DFT results

Calculations on CaPt4Au in F-43m with r²SCAN yield an ε2^inter(3 eV) of 13 and an ε2^inter(5 eV) of 6.0.
Calculations on SrPd4CuSb2 in R-3m with r²SCAN yield an absorption cross section per particle volume (C_abs/V) for a small sphere immersed in water, 400 to 700 nm of 26 μm²/μm³ and an absorption cross section per particle volume (C_abs/V) for a small sphere immersed in water, 700 to 1350 nm of 6.1 μm²/μm³.
Calculations on La4Bi2AsTe in P2/m with r²SCAN+rVV10 (remark: metallic, and in good metals electrons carry most of the heat) yield a bulk modulus divided by modulus of rigidity of 1.76, a P-wave velocity VP of 3.81 km/s, a transverse speed of sound of 2.17 km/s, a Debye sound velocity vD of 2.41 km/s, a Debye temperature θD of 222 K and a minimum phonon thermal conductivity of 0.43 W m⁻¹ K⁻¹.
Calculations on 237Np Mössbauer spectroscopy of Np3S5 in Pnma with r²SCAN yield a mean IS (vs. NpAl2) of 18 mm/s.
With r²SCAN, we obtain for La2AgAu in Pmn21 a (ρλ)_max (worst transport axis) of 32.3 ×10⁻¹⁶ Ω m².
Calculations on Sc3Hf2Zr3 in Immm with r²SCAN yield a N(EF) with SOC of 1.47 per eV per atom and a cohesive energy with SOC of 5.04 eV/atom.
With r²SCAN+U, we obtain for MnF3 in P-1 an elastic tensor component C45 of 0.2 GPa, an elastic tensor component C46 of -6.3 GPa and an elastic tensor component C56 of 3.6 GPa.
With r²SCAN, we obtain for NbIrAl in P-62m (remark: metallic, and in good metals electrons carry most of the heat) a bulk modulus divided by modulus of rigidity of 2.29, a P-wave velocity VP of 5.62 km/s, a transverse speed of sound of 2.95 km/s, a Debye sound velocity vD of 3.30 km/s, a Debye temperature θD of 393 K and a minimum phonon thermal conductivity of 1.0 W m⁻¹ K⁻¹.
With r²SCAN, we obtain for TaVMo3 in Cmcm an ε2^inter(3 eV) of 21 and an ε2^inter(5 eV) of 18.
Calculations on RhZn8 in I4/mmm with r²SCAN yield an E_f of -0.15 eV/atom.
With r²SCAN+rVV10, we obtain for AgTe2 in P63/mmc a number of electrons in occupied 4d states per Ag atom of 9.8, a mean energy of the filled silver 4d states measured from the Fermi level of -4.64 eV, a number of electrons in occupied 5s states per Te atom of 1.9, a mean energy of the filled tellurium 5s states measured from the Fermi level of -11.51 eV, a number of electrons in occupied 5p states per Te atom of 4.3 and a mean energy of the filled tellurium 5p states measured from the Fermi level of -3.02 eV.
With r²SCAN+U+rVV10, we obtain for VO(H2PO2)2·H2O in C2/c a V-site Vzz of 1.65 ×10²¹ V/m², an asymmetry parameter of the electric field gradient at V of 0.52, a magnitude of CQ(V) of 2.08 MHz, a highest ν_NQR(V) of 0.433 MHz, a P-site Vzz of -2.93 ×10²¹ V/m² and an asymmetry parameter of the electric field gradient at P of 0.52.
With r²SCAN, we obtain for Ni6Co3S8 in Imm2 (remark: metallic, and in good metals electrons carry most of the heat) a bulk modulus divided by modulus of rigidity of 2.18, a P-wave velocity VP of 5.30 km/s, a transverse speed of sound of 2.83 km/s, a Debye sound velocity vD of 3.16 km/s, a Debye temperature θD of 386 K and a minimum phonon thermal conductivity of 1.0 W m⁻¹ K⁻¹.
Calculations on Y2Hf2Sn2N in I4/mmm with r²SCAN yield an average Bader charge of Y of 1.57 e, an average Bader charge of Hf of 1.34 e, an average Bader charge of Sn of -1.93 e and an average Bader charge of N of -1.96 e.
With r²SCAN + spin-orbit coupling, we obtain for MgInGaO4 in R3m a spin-splitting energy ΔE (VB) of 5 meV and a spin-splitting energy ΔE (CB) of 0.00 meV.
With r²SCAN, we obtain for Ni9SbAs2 in P4/mmm an avg. Bader vol. (Ni) of 10.7 Å^3, an avg. Bader vol. (Sb) of 16.0 Å^3 and an avg. Bader vol. (As) of 14.3 Å^3.